When Pt4TiSi3 (Pm) (-1.6% biaxial strain in the (010) plane) is calculated with PBEsol, the density of states within about 0.2 eV of the Fermi level is 0.380 states/eV per atom, the energy relative to the unstrained cell is 1.539 meV/atom and the mean in-plane stress, positive in tension is -1.023 GPa.
We ran PBE+D3(BJ) on TiPtS2Se2 (P-3m1) and found that its density of states within about 0.2 eV of the Fermi level is 0.231 states/eV per atom.
When Hg2Sb2Te5 (P-3m1) is calculated with r2SCAN+rVV10 (remark: doubtful), the density of states within about 0.2 eV of the Fermi level is 0.206 states/eV per atom.
When NbCoCu (Imma) is calculated with LDA, the density of states within about 0.2 eV of the Fermi level is 1.318 states/eV per atom and the largest spin moment on one atom is 0.000 μB.